{"formula": "amorphous SiO₂ surface bearing 4.1 OH groups per nm²", "case": "reaction O-H* + Ru(EtCp)2 → O-Ru(EtCp)* + EtCpH (Ru(EtCp)2 = bis(ethylcyclopentadienyl)ruthenium) at a full inhibitor layer of (tert-butyl)(dimethylamino)dimethylsilane (bound by SiMe2(tBu)(NMe2) + H* → SiC6H15* + C2H7N; 2.1 per nm²), less one molecule per cell,, lateral cell area: 1.45 nm²", "xc": "r2SCAN+rVV10", "remark": "not checked against measurements; one patch of a glass that a learned potential made; the slab has a lower form", "E(adsorbed products) − E(separated reactants) [eV]": 1.05, "reaction energy between isolated reactants and isolated products [eV]": 2.12}
{"formula": "clean TiN(100)", "case": "reaction [C4H4N]* + Mo(CO)6 → [C4H4N]Mo(CO)5* + CO at a full inhibitor layer of pyrrole (bound by pyrrole → C4H4N* + ½ H2; 3.9 per nm²), less one molecule per cell,, lateral cell area: 1.78 nm²", "xc": "optB88-vdW//r2SCAN+rVV10", "remark": "not checked against measurements", "E(adsorbed products) − E(separated reactants) [eV]": 0.14}
{"formula": "chlorinated monoclinic HfO2(-111), with 2.3 terminal Cl and 6.9 bridging Cl per nm²", "case": "reaction Cl* + aniline → NHPh* + HCl, 1.31 nm² cell", "xc": "HSE06-D3(BJ)//r2SCAN+rVV10", "remark": "not checked against measurements; includes the strain of a crowded layer", "E(adsorbed products) − E(separated reactants) [eV]": 0.52, "reaction energy between isolated reactants and isolated products [eV]": 0.78, "ΔE_des (gaseous product) [eV]": 0.27}
{"formula": "bare Mo(110)", "case": "reaction MoOF4 → MoF4* + O* at a full inhibitor layer of acetic acid (bound by AcOH → C2H3O* + O* + ½ H2; 3.9 per nm²), 1.54 nm² cell", "xc": "rev-vdW-DF2//r2SCAN+rVV10", "remark": "not checked against measurements", "E(adsorbed products) − E(separated reactants) [eV]": -1.21}
{"formula": "bare W(110)", "case": "reaction Hf(NMe2)4 → Hf(NMe2)3* + NMe2* (Hf(NMe2)4 = tetrakis(dimethylamido)hafnium) at a full inhibitor layer of acetone (bound by acetone → C3H5O* + ½ H2; 4.7 per nm²), less one molecule per cell,, 1.48 nm² cell", "xc": "rev-vdW-DF2//r2SCAN+rVV10", "remark": "not checked against measurements", "E(adsorbed products) − E(separated reactants) [eV]": -0.19}
{"formula": "bare (0001) face of ruthenium", "case": "reaction CCTBA → C12H9Co2O6* + H* (by C-H scission; CCTBA = dicobalt hexacarbonyl tert-butylacetylene) at a full inhibitor layer of butanethiol (bound by BuSH → C4H9S* + ½ H2; 5.7 per nm²), less one molecule per cell,, lateral cell area: 1.57 nm²", "xc": "r2SCAN+rVV10", "remark": "not checked against measurements", "E(adsorbed products) − E(separated reactants) [eV]": 1.34}
{"formula": "bare (111) face of copper", "case": "reaction [C4H9S]* + TiI4 → I* + [C4H9S]TiI3 at a full inhibitor layer of butanethiol (bound by BuSH → C4H9S* + ½ H2; 6.1 per nm²), less one molecule per cell,, lateral cell area: 1.48 nm²", "xc": "rev-vdW-DF2//r2SCAN+rVV10", "remark": "not checked against measurements", "E(adsorbed products) − E(separated reactants) [eV]": -0.74}